| formula | symmetry | case | functional | remark | result |
|---|---|---|---|---|---|
| (SH + H)/Ge(100)-(2×1) (one pair per dimer, all SH on one side of the row) | - | surface S atom (bonded to Ge, and to Al of the adsorbate; 0.1 Å below the adsorbate-free surface's top heavy atom) beside the adsorbed product of the step S-H* + AlMe3 → S-AlMe2* + CH4, 0.78 nm⁻² coverage | r2SCAN on r2SCAN+rVV10 geometries | the product may have lower forms | Bader effective charge of sulfur in the ground state -1.09 e; net Bader charge of the core-ionized sulfur atom, core-hole charge included -0.67 e |
| 2H-MoS2 | #194 | H-Se pair (H_i–Se_S), 2H polytype, at the measured lattice, charge -1, atom: S with 1 H at 1.44 Å and 3 Mo at 2.43 to 2.73 Å, 1.4 Å from the defect | r2SCAN | - | ground-state partial charge on sulfur from Bader analysis -0.43 e; change in S Bader charge relative to the perfect crystal 0.19 e |
| BN | F-43m | C on N's site next to S on N's site, charge 0, atom: S with 4 B at 1.78 to 1.79 Å, part of the defect | r2SCAN | - | ground-state partial charge on sulfur from Bader analysis -1.39 e |
| clean Si(111)(2×2), adatom–rest-atom model | - | S atom (in SH; bonded to H, and to Si of the surface) of reacted H2S (split into SH (on Si) and H (on Si)), 0.65 nm⁻² coverage | r2SCAN on r2SCAN+rVV10 geometries | the real surface's full reconstruction is left out; other products may be lower | Bader effective charge of sulfur in the ground state -0.64 e; net Bader charge of the core-ionized sulfur atom, core-hole charge included -0.38 e; adsorbate Bader electron gain in the core-hole state (overstates charge transfer) 0.33 |